1. aminated monoclinic HfO2(001), with 3.8 bridging NH2 and 3.8 bridging OH per nm², surface N atom (bonded to 2 H and Hf, and to Si of the adsorbate; donating an H bond to O; 0.6 Å above the adsorbate-free surface's top heavy atom) beside reacted SiMe3Cl (split into C3H9Si (on N) and Cl (on Hf)), coverage 0.95 per nm²: r²SCAN ΔSCF on r²SCAN+rVV10 geometries (remark: its lab check passed, but had no case like this; the surface is metastable, as it has a lower form; other products may be lower) EB(N 1s) (adsorbate-free surface E_vac = 0, calibrated to one experimental line) 403.37 eV
2. a-InGaZnO (In:Ga:Zn = 5:1:3), Zn atom (bonded to 5 O at 2.01 to 2.14 Å), defect-free quenched configuration #2: r²SCAN with semicore states (remark: such values missed their lab check; a learned potential made the glass) ⁶⁷Zn C_Q 17.1 MHz
3. elementary step SiBrCl3* + * → SiCl3* + Br* on C54-TiSi2(111) with Si termination: harmonic transition-state theory on RPBE//rev-vdW-DF2 log10 of the reverse rate constant in s⁻¹ at 300 °C, per site at unit coverages 2.2, log10 γ at 300 °C, γ = reaction probability per gas-surface collision -12.6
4. abstraction reaction Al(CH3)3 + OH → Al(CH2)(CH3)2 + H2O in the gas phase: ωB97X-D3(BJ) ΔS_rxn at 298 K and 1 bar 13.7 J/(mol K), change in zero-point energy on reaction 1.1 kJ mol⁻¹
5. adsorbate-free W(110), C atom (in C5MoO5; bonded to O and Mo, and to 3 W of the surface; C-O 1.39 Å, C-Mo 2.22 Å, C-surface W 2.12 to 2.23 Å) of the adsorbed product of the step Mo(CO)6 → Mo(CO)5* + CO*, adsorbed at a surface density of 0.88 × 10¹⁴ per cm²: RPBE ΔSCF on r²SCAN+rVV10 geometries (remark: its lab check passed, but had no case like this; the product may have lower forms) C 1s binding energy (referenced to the Fermi level, calibrated to one measured line) 284.27 eV
6. gas-phase dissociation HfMeF3⁻ → HfMeF2⁻ + F: ωB97M-V//ωB97X-D3(BJ) (remark: not checked against measurements) D(0 K) 6.30 eV
7. bare RuAl(110), Al atom (in AlCl2; bonded to 2 Cl, and to 2 Ru of the surface) of reacted AlCl3 (split into AlCl2 (on Ru) and Cl (on Al and Ru)), coverage 1.00 per nm²: r²SCAN+rVV10 (remark: other products may be lower) d_min(Al–Cl) 2.10 angstrom, max. Al-Cl bond distance 2.23 angstrom, shortest adsorbate–surface Al–Ru distance 2.42 angstrom, longest Al–Ru bond length to the surface 2.67 angstrom, vertical position with respect to the top non-H surface atom prior to adsorption 2.1 angstrom
8. polar orthorhombic (Pca21) ZrO2, (111) film at -1% biaxial strain, uniform polarization reversal through the tetragonal structure: r²SCAN+rVV10 average anion displacement relative to the cations 0.593 angstrom, path-averaged effective charge of an anion -1.97 e
9. GaN, nitrogen vacancy (V_N), charge 0, spin 1/2, about Cs symmetry, nucleus: Ga with 4 N at 1.94 to 1.95 Å, 3.2 Å from the atom with the most spin: HSE06 (remark: the isotropic part lacks core polarization) ⁶⁹Ga isotropic hyperfine coupling 66.8 MHz, anisotropic part (A∥ − a_iso)/2 of the ⁶⁹Ga hyperfine interaction 4.32 MHz
10. second transition state in the aqueous cleavage of the Ge-Si bond of Ge(OSiH3)(SiH3)2-SiH3 (a cluster model of SiGe under its native oxide) by F⁻, 3 further explicit waters, etchant at 1 mol/L, associative path; at this point: Ge-O forms and Ge-Si breaks: B3LYP-D4/C-PCM length of the Ge–Si bond to the leaving group 3.211 angstrom, imaginary frequency (absolute value) 78 1/cm, length of the forming Ge–O bond 2.904 angstrom, angle between the forming bond and the leaving-group bond 104 °
11. an O vacancy in a stack of amorphous Al2O3 between TaN(001) electrodes, 7.1 Å from the electrode's outer plane at interface 1, in the amorphous Al2O3, at a site bonded to 3 Al, 8.0×10¹³ per cm²: HSE06 (remark: one site in one model) equilibrium defect charge state at the electrode's Fermi level 0.00 e, minimum Al–Al separation across the vacancy 2.73 angstrom
12. thermal ALD of Ru on Ru(0001) from Ru(CH2CHCH2)2(cod), then O2, then NH3, doses: 10 Pa for 2 s then 100 Pa for 10 s then 100 Pa for 10 s, with 5 s purges, cod: 1,5-cyclooctadiene: a mean-field microkinetic model on optB88-vdW//rev-vdW-DF2 (worse than guessing on published processes) (remark: this model missed its lab check; the model has no sink for the precursor's carbon, so any that stays limits growth; self-limited growth, with solid RuO2 favoured; the cycles swing, perhaps falsely, and their mean is taken) net Ru growth per cycle at 400 °C 0.69 atoms/nm²
13. bare Mo(110), band of the scissor of NH2 bonded to two Mo (one mode per cell) at the reacting site after the step NH3 → NH2* + H* (NH3 dissociates at a bond to H), 1.1 nm² cell: PBEsol (remark: not checked against measurements; the product may have lower forms) out-of-plane IR intensity per cell 37 km/mol
14. gaseous MoEtCl3⁻, anion of: trichloro(ethyl)molybdenum: ωB97M-V//ωB97X-D3(BJ) lowest-energy spin multiplicity 4
15. Σ9 (114)[1-10] symmetric tilt grain boundary in bcc V: LDA + Landauer transport (remark: the same calculation in r2SCAN missed its lab check; its magnetic state is unsure; may not be converged) RA_↑ 1.18 fΩ m², RA_↓ 1.18 fΩ m²
16. low-k organosilicate glass (SiCOH) with a 2:3 CH3:Si ratio (Si27C18O45H54 supercell), one Ne atom, at the migration bottleneck of one model cell, inside a ring containing 13 Si and 13 O, centre 1.42 Å from the nearest atom of the guest-free glass, minimum guest–host distance 2.31 Å (Ne–H): transition-state theory on r²SCAN+rVV10 (remark: not checked against measurements; the glass is a bond-switching model; uncertain by an order of magnitude or more; a real film may be far more permeable) base-10 logarithm of the gas permeability of that cell in mol/(m·s·Pa) at 25 °C in the dilute limit -15.0, base-10 logarithm of the gas permeability of that cell in mol/(m·s·Pa) at 200 °C in the dilute limit -14.3, base-10 logarithm of the gas permeability of that cell in mol/(m·s·Pa) at 400 °C in the dilute limit -13.9